Task: estimate the PBE result for tetragonal AuIn (space group P4/mmm, no. 123) (uniaxial strain ε = +2% along [001]).
Answer: frequency of the lowest Γ-point optical mode (negative values denote imaginary frequencies) 51.21 cm⁻¹

Task: estimate the PBEsol result for tetragonal barium peroxide (uniaxial strain ε = +2% along [100]).
Answer: frequency of the lowest Γ-point optical mode (negative values denote imaginary frequencies) 141.1 cm⁻¹, mean high-frequency relative permittivity 3.670 and n∞ (orientational average) 1.916
In experiments on unstrained BaO2 (I4/mmm), the refractive index is 1.775 (at 589 nm, middle principal value).

Q: What does PET-MAD-S 1.6 (machine-learned potential) give for CuPt-ordered GaP0.5As0.5 (space group R3m, no. 160) (under biaxial strain of +0.75% in the (0001) plane)?
A: The frequency of the lowest Γ-point optical mode (negative values denote imaginary frequencies) is 70.92 cm⁻¹.

Q: What does PBE give for tetragonal ordered YSc0.5In0.5N2 (space group I4/mmm, no. 139)?
A: The frequency of the lowest Γ-point optical mode (negative values denote imaginary frequencies) is 94.63 cm⁻¹.

Task: estimate the PBEsol result for tetragonal ordered NaMg0.5Zn0.5As (space group P-4m2, no. 115) (under biaxial strain of -1% in the (001) plane).
Answer: frequency of the lowest Γ-point optical mode (negative values denote imaginary frequencies) 100.1 cm⁻¹

Q: What does PBEsol give for ReO3-type tungsten(VI) oxide?
A: The frequency of the lowest Γ-point optical mode (negative values denote imaginary frequencies) is -257.0 cm⁻¹.

Q: What does PBE give for tetragonal niobium mononitride (space group I41md, no. 109)?
A: The frequency of the lowest Γ-point optical mode (negative values denote imaginary frequencies) is 215.3 cm⁻¹.

Task: estimate the PBE result for Ge2Si (space group P-3m1).
Answer: frequency of the lowest Γ-point optical mode (negative values denote imaginary frequencies) 63.91 cm⁻¹

Q: What does LDA give for cubic BZO (under biaxial strain of -0.75% in the (001) plane)?
A: The frequency of the lowest Γ-point optical mode (negative values denote imaginary frequencies) is 102.2 cm⁻¹ and the mean high-frequency relative permittivity is 4.931.
As measured, unstrained BaZrO3 (Pm-3m) has an electronic permittivity of 4.

Q: What does PET-OMat-S+D3(BJ) (machine-learned potential) give for tetragonal CsNaMgSe2 (space group P-4m2, no. 115)?
A: The frequency of the lowest Γ-point optical mode (negative values denote imaginary frequencies) is -56.75 cm⁻¹.

Task: estimate the MACE-MPA-0 (machine-learned potential) result for FeIrNi2 (space group Pmm2).
Answer: frequency of the lowest Γ-point optical mode (negative values denote imaginary frequencies) 109.7 cm⁻¹

Task: estimate the PET-OMAD-S (machine-learned potential) result for trigonal Sc3In2AlN6 (space group P3m1, no. 156).
Answer: frequency of the lowest Γ-point optical mode (negative values denote imaginary frequencies) 81.62 cm⁻¹

Q: What does PBEsol give for tetragonal Na2La2Zr3O10 (space group I4/mmm, no. 139)?
A: The frequency of the lowest Γ-point optical mode (negative values denote imaginary frequencies) is -149.3 cm⁻¹.

Task: estimate the LDA result for tetragonal ordered InP0.5Sb0.5 (space group P-4m2, no. 115).
Answer: frequency of the lowest Γ-point optical mode (negative values denote imaginary frequencies) 48.83 cm⁻¹

Task: estimate the PET-OMAD-S (machine-learned potential) result for rhombohedral Ti4VC5 (space group R-3m, no. 166).
Answer: frequency of the lowest Γ-point optical mode (negative values denote imaginary frequencies) 139.8 cm⁻¹

Q: What does MACE-MPA-0 (machine-learned potential) give for tetragonal tungsten disilicide (-3% strain along the [100] axis, no transverse cell relaxation)?
A: The frequency of the lowest Γ-point optical mode (negative values denote imaginary frequencies) is 259.2 cm⁻¹.